Simulation summary

r2SCAN meta-GGA predicts that the hydrogen interstitial neighboring the hydrogen interstitial in rhombohedral perovskite LaAlO3 (charge +2, Ci symmetry, local vibrational mode: the 3rd highest of 5, shared by the defect's H and H) has a share of the mode's kinetic energy (on one of the defect's two H) of 0.50, a share of the mode's kinetic energy (on the other of the defect's two H) of 0.48 and an angle of the motion from the c axis (for one of the defect's two H) of 57 degrees.
optB88-vdW//rev-vdW-DF2 predicts that Ru(PF3)(a) → Ru(a) + PF3(a) on the RuAl(110) surface terminated by both Al and Ru (remark: this method puts whole depositions too far uphill) has a reaction energy (each species adsorbed separately) of -0.55 eV.
HSE06-D3(BJ)//r2SCAN+rVV10 with a ωB97M-V cluster correction predicts that the etch step (*O)2Si(OH)2 + H2O(g) → (*O)Si(OH)3 + *OH (H2O breaking the Si-O back bond; once the site has reacted with 1 H2O) on α-quartz SiO2(10-10) with 7.6 vicinal silanols per nm² (1.31 nm² cell) (remark: r2SCAN+rVV10 missed its lab check on barriers; a higher saddle may lie on the way) has an activation barrier (from the adsorbed state) of 1.82 eV, a transition-state energy (relative to the separated reactants) of 1.18 eV and a reverse barrier of 1.15 eV.
optB88-vdW//rev-vdW-DF2 predicts that SiH3SiH2 adsorbed on Si-terminated NbSi2(10-12) precovered with 7.8 CH3O per nm² (1.53 nm² cell) (remark: the same calculation in rev-vdW-DF2 missed its lab check on clean surfaces; the surface itself rearranges; an adsorbed state may be short-lived) has a formation energy (against SiH4(g) and H2(g)) of 0.61 eV.
ωB97M-V/SMD//B3LYP-D4 predicts that the second transition state in the aqueous oxidation of the Si-Si bond of SiH(SiH3)F-SiH3 (a cluster model of silicon) by peracetic acid with HF (3 further explicit waters, etchant at 1 mol/L, its parts already together, multistep oxidation; at this point: Si-O forms, Si-Si breaks, O-O breaks and 3 H transfers) has a Si-Si Wiberg bond order (bond to the leaving group) of 0.72, an intrinsic atomic orbital charge on the central Si of 0.88 e and an intrinsic atomic orbital charge on the leaving Si of 0.37 e.
r2SCAN meta-GGA predicts that an In atom (bonded to 6 O; 2.93 Å from the defect) at an O vacancy holding two H (charge +2; as one H on metal and a hydroxyl; the missing O was bonded to 4 In; nearest metals In at 2.1 Å, In at 2.3 Å, In at 2.3 Å, In at 2.7 Å and Zn at 3.7 Å) in amorphous indium-zinc oxide (2:1 In:Zn) (remark: such values missed their lab check, which had only other elements; a learned potential made the glass) has a quadrupole coupling C_Q of ¹¹⁵In of -207 MHz and a field-gradient asymmetry η of 0.38.
RPBE-D3(0) on r2SCAN+rVV10 geometries gives one Se atom on free-standing monolayer h-BN with a four-atom hole (one N and its three neighbours) (remark: r2SCAN+rVV10 missed the one such barrier measured; bonds of the sheet break open; the top is no saddle, but the path's highest minimum; partly strain, at r2SCAN+rVV10's lattice constant) an energy relative to the free atom (at the transition state for passing through) of -4.33 eV and an energy relative to an adatom on the pristine sheet (at the transition state for passing through) of -3.93 eV.
HSE06 ΔSCF on r2SCAN+rVV10 geometries gives a C atom (bonded to 3 H and C) of intact adsorbed EtSH on hydroxylated m-HfO2(-111) termination (per nm²: 2.3 terminal OH, 2.3 μ-OH, 2.3 H2O) (surface coverage 0.76 nm⁻²) (remark: not checked against measurements) a core-level C 1s binding-energy shift (relative to C bonded to 3 H and C in gaseous EtSH) of -0.76 eV.
binary-encounter-Bethe (BEB) theory on G0W0 levels//ωB97X-D3(BJ) predicts that gaseous Ge(SH)3 (name: tris(sulfanyl)germanium) (remark: not checked against measurements) has a total electron-impact ionization cross section at 10 eV of 0.283 Å², a total electron-impact ionization cross section at 12 eV of 1.54 Å², a total electron-impact ionization cross section at 15 eV of 4.22 Å², a total electron-impact ionization cross section at 20 eV of 8.44 Å², a total electron-impact ionization cross section at 30 eV of 13.5 Å² and a total electron-impact ionization cross section at 50 eV of 16.6 Å².
DD-PBE0 on HSE06 geometries gives a lithium atom occupying a gallium lattice site neighboring a titanium atom occupying a gallium lattice site in β-Ga2O3 (charge 0, spin 1/2, on the Ga site with 4 O at a mean 1.84 Å and the Ga site with 6 O at a mean 2.00 Å, about C1 symmetry, nucleus: Ga with 4 O at 1.83 to 1.86 Å, 3.31 Å from the atom with the most spin) (remark: the isotropic part lacks core polarization) an isotropic ⁶⁹Ga hyperfine coupling a of -14.7 MHz and an axial ⁶⁹Ga hyperfine coupling b (A∥ = a + 2b) of 0.50 MHz.
DFT (PBEsol) gives an isolated Mo adatom on Ir(111) covered with 0.25 ML of S (remark: not checked against measurements; the adatom is metastable, as it's lower once it enters or rearranges the surface; it may sink or react before it hops; the added element's arrangement is assumed) a hopping diffusion barrier in the easiest direction of 0.952 eV.
RPBE-D3//r2SCAN+rVV10 predicts that OH adsorbed on hydroxylated tetragonal SrTiO3(001), SrO-ended, with 3.3 OH that bridge two Sr and 3.3 lattice OH per nm² (molecular adsorption, coverage 0.83 nm⁻²) (remark: not checked against measurements; the real surface's reconstruction is left out; the surface is metastable, as it has a lower form) has an adsorption energy (negative if bound) of -1.45 eV.
r2SCAN meta-GGA predicts that Pb-doped SnO2 (P42/mnm, 2.08% of Sn sites substituted, 5.7×10²⁰ cm⁻³) (neutral dopants in a periodic supercell, undoped r2SCAN lattice parameters, without SOC) (remark: not checked against measurements) has a number of free carriers per dopant in the host's bands of 0.00.
r2SCAN+rVV10 gives Pbcn-ZrO2 containing 6.25 at.% Y (cation basis) and 3.12 at.% Cl (anion basis) (relaxed lattice parameters and positions (zero stress), one Zr30Y2O62Cl2 SQS, no configurational averaging) an effective coordination number of Cl of 3.5 and a mean bond length of Cl of 2.622 Å.
DFT (PBEsol) predicts that the band of the Hf-O stretch of O bonded to Hf and Si (mixed with the motion of the slab's own bonds; one mode per cell) at the reacting site after the step O-H* + HfCl4 → O-HfCl3* + HCl on (111) face of silicon with one OH grafted onto each outermost silicon atom (computational cell 1.2 nm² in area) (remark: not checked against measurements; an idealized termination; the product may have lower forms) has an infrared intensity (per cell, field normal to the surface) of 2.5 km/mol.
rev-vdW-DF2 gives N(CH3)2-precovered (3.6 nm⁻²), Al-terminated Al3Ti(110) with adsorbed AlH(CH3)2 (slab area 1.4 × 10⁻¹⁴ cm² per cell) (remark: this method missed its lab check on clean surfaces; the layer rearranges into a higher form than its reference, and a lower one may exist; an adsorbed state may be short-lived; it may split as it lands) an adsorption energy (negative if bound) of -1.15 eV.